First-principles data

We ran r²SCAN on TaCoSi (P4/nmm) and found that its density of states N(E) averaged over approximately E<sub>F</sub> ± 0.4 eV is 0.558 states/eV per atom and its energy relative to the ordered F-43m structure is 583.7 meV/atom.
When WFeCo<sub>6</sub> (I4/mmm) (on the lattice of WFeIr6) is calculated with r²SCAN, the density of states N(E) averaged over approximately E<sub>F</sub> ± 0.4 eV is 1.163 states/eV per atom, the electron spin polarization in an energy window around E<sub>F</sub> is -13.52 % and the maximum spin magnetic moment on a single atom is 3.354 μB.